Calculations on the (10-10) face of wurtzite GaAs (3.5 Å thick film) with GGA-PBE yield an ionization potential of 5.30 eV. Experiment gives GaAs (F-43m) an ionisation energy of 5.47 eV (vacuum-cleaved surface). Calculations on the (100) surface of CaMgH4 (P21/m) (17.3 Å film) with HSE06+D3(BJ) yield an ionization potential of 6.48 eV. Calculations on the (100) surface of orthorhombic Bi2Se3 (Pnma) (11.7 Å film) with optB86b-vdW yield an ionization potential of 5.53 eV. Calculations on an isolated sheet of ordered W0.5Mo0.5Se1.5S0.5 with HSE03 (remark: doubtful) yield an ionization potential of 5.47 eV.